Computed values

Fe5PtNi4 (space group Pmmm, No. 47)
functional: PBE
density of states N(E) averaged over approximately E_F ± 0.4 eV: 0.771 states/eV per atom
near-E_F spin polarization: -42.67 %
maximum site-projected spin moment: 2.752 Bohr magnetons

CsCl-type RuSi (space group Pm-3m, No. 221), Pd substituting for Ru, doped with 12.5% palladium
functional: PBEsol
density of states N(E) averaged over approximately E_F ± 0.4 eV: 0.357 states/eV per atom

CoNi2Al3 (space group P-3m1, No. 164), Au substituting for Ni, doped with 16.7% gold
functional: optB88-vdW
density of states N(E) averaged over approximately E_F ± 0.4 eV: 0.564 states/eV per atom

NiPt3GeSi3 (space group Pm, No. 6)
functional: RPBE
density of states N(E) averaged over approximately E_F ± 0.4 eV: 0.298 states/eV per atom

CoNiSi4 (space group Pmmn), neutral Si-on-Ni antisite, 24-atom cell
functional: rSCAN
density of states N(E) averaged over approximately E_F ± 0.4 eV: 0.261 states/eV per atom

NbC (space group I4/mmm), neutral C vacancy, under +1.6% of biaxial strain in the (001) plane, 32-atom cell
functional: PBE
density of states N(E) averaged over approximately E_F ± 0.4 eV: 0.377 states/eV per atom

Sc3RuIr2P3 (space group Amm2)
functional: r2SCAN
density of states N(E) averaged over approximately E_F ± 0.4 eV: 0.429 states/eV per atom

Hf5C2N3 (space group C2/m), W substituting for Hf (site 3 of 3), 10% W
functional: PBEsol
density of states N(E) averaged over approximately E_F ± 0.4 eV: 0.242 states/eV per atom

Si2CGe (space group P3m1, No. 156)
functional: revPBE
density of states N(E) averaged over approximately E_F ± 0.4 eV: 0.174 states/eV per atom

ordered Hf0.5Ti0.5Ge0.5Si1.5 (space group C2, No. 5), Sb substituting for Ge, doped with 25% antimony
functional: rVV10
density of states N(E) averaged over approximately E_F ± 0.4 eV: 0.322 states/eV per atom

TaSiC2 (space group P3m1, No. 156)
functional: PBEsol
density of states N(E) averaged over approximately E_F ± 0.4 eV: 0.240 states/eV per atom

InP3 (space group R-3m), As substituting for P, 16.7% As
functional: r2SCAN+rVV10
remark: doubtful
density of states N(E) averaged over approximately E_F ± 0.4 eV: 0.115 states/eV per atom

Si4GeC3 (space group P-43m, No. 215), neutral vacancy on the C sublattice, supercell of 32 atoms
functional: PBE
density of states N(E) averaged over approximately E_F ± 0.4 eV: 0.046 states/eV per atom

L12-ordered Au3Cu, neutral vacancy on the Cu sublattice, supercell of 32 atoms
functional: PBEsol
density of states N(E) averaged over approximately E_F ± 0.4 eV: 0.280 states/eV per atom

Ga2CO (space group P3m1), neutral Ga interstitial, 36-atom cell
functional: PBE
density of states N(E) averaged over approximately E_F ± 0.4 eV: 0.066 states/eV per atom

ordered CuSe0.5Te0.5 (space group Pmm2, No. 25), neutral interstitial Se, supercell of 32 atoms
functional: r2SCAN
density of states N(E) averaged over approximately E_F ± 0.4 eV: 0.353 states/eV per atom

ZrTi4N5 (space group C2/m), neutral N vacancy (next to 6 Ti), 30-atom cell
functional: PBEsol
density of states N(E) averaged over approximately E_F ± 0.4 eV: 0.417 states/eV per atom

ScSbSe2Te (space group R3m), neutral Se-on-Te antisite (next to 3 Sb), 30-atom cell
functional: PBE+D3(BJ)
density of states N(E) averaged over approximately E_F ± 0.4 eV: 0.180 states/eV per atom

RhPt (space group R-3m), neutral Rh vacancy, 32-atom cell
functional: rSCAN
density of states N(E) averaged over approximately E_F ± 0.4 eV: 1.490 states/eV per atom

TiW7 (space group P2/m, No. 10), Zr substituting for Ti, substitution level 1/4
functional: r2SCAN
density of states N(E) averaged over approximately E_F ± 0.4 eV: 0.463 states/eV per atom

TaWSSe3 (space group P3m1, No. 156), neutral interstitial S, supercell of 24 atoms
functional: r2SCAN
remark: doubtful: the average over energy may be far from the value at the Fermi level itself, and can even change the other way
density of states N(E) averaged over approximately E_F ± 0.4 eV: 0.271 states/eV per atom

PtPdGe2 (space group Pmn21), (100) surface, 7.4 Å film
functional: PBE
density of states N(E) averaged over approximately E_F ± 0.4 eV: 0.472 states/eV per atom

HfVSi (space group P4/nmm, No. 129)
functional: LDA
density of states N(E) averaged over approximately E_F ± 0.4 eV: 0.489 states/eV per atom

GaBPAs (space group R3m, No. 160), Ge substituting for As, substitution level 1/7
functional: MS2
density of states N(E) averaged over approximately E_F ± 0.4 eV: 0.108 states/eV per atom